DFT-HSE06 predicts that an AlNbC2(11-20) slab in R-3m (d_slab = 4.7 Å) (remark: doubtful: it includes the strain energy of another functional's geometry) has a surface energy of 3.18 J/m².

MACE-MPA-0 (machine-learned potential) predicts that the (010) surface of SiC in Amm2 (12.6 Å film) has a surface energy of 1.90 J/m². Experiment gives SiC (phase not stated) a mean surface energy of 2.8 J/m² (ceramic).

vdW-DF-cx gives a Ca2VIr3(10-10) slab in P6_3/mmc (d_slab = 14.2 Å) (remark: doubtful: it includes the strain energy of another functional's geometry) a surface energy of 2.08 J/m².

r²SCAN+rVV10 gives a MoRu4Co(11-20) slab in P-6m2 (d_slab = 8.1 Å) (remark: doubtful: it includes the strain energy of another functional's geometry) a surface energy of 3.31 J/m².

PBEsol+SOC gives a Ba2Cd(110) slab in I4/mmm (d_slab = 14.8 Å) a surface energy of 0.43 J/m².

DFT-r2SCAN gives a Hf5Mn4Ru(110) slab in P4/mmm (d_slab = 8.9 Å) a surface energy of 1.74 J/m².

LAK gives an ordered In0.2Al0.8P0.8As0.2(11-20) slab in R3m (d_slab = 4.0 Å) (remark: doubtful: it includes the strain energy of another functional's geometry) a surface energy of 0.73 J/m².

BEEF-vdW gives a CuSnBiSe3(010) slab in P2_1/m (d_slab = 8.1 Å) (remark: doubtful: it includes the strain energy of another functional's geometry) a surface energy of 0.23 J/m².

AM05 predicts that a RuPtAl4(11-20) slab in R-3m (d_slab = 8.3 Å) (remark: doubtful: it includes the strain energy of another functional's geometry) has a surface energy of 1.55 J/m².

rVV10+SOC predicts that an Au6Ag2Zn3(100) slab in C2/m (d_slab = 9.2 Å) has a surface energy of 1.15 J/m².

DFT-r2SCAN predicts that an ordered Ta0.5Nb0.5Ge2(100) slab in C2/m (d_slab = 8.5 Å) has a surface energy of 1.30 J/m².

AM05 predicts that the (001) surface of Sr3Cu2Ge3 in Cmcm (7.9 Å film) (remark: doubtful: it includes the strain energy of another functional's geometry) has a surface energy of 1.05 J/m².

PET-OMat-S (machine-learned potential) gives the (100) surface of HfTiTa2Ge2 in I4mm (3.8 Å film) a surface energy of 2.03 J/m².

DFT-PBEsol predicts that an IrIn3(110) slab in Pnma (d_slab = 8.3 Å) has a surface energy of 0.96 J/m².

PET-MAD-S 1.6 (machine-learned potential) predicts that a V5Mo(100) slab in Cmmm (d_slab = 8.5 Å) has a surface energy of 2.80 J/m².

r²SCAN+D3(BJ)-ATM predicts that a SrCd2(110) slab in Imma (d_slab = 6.4 Å) has a surface energy of 0.86 J/m².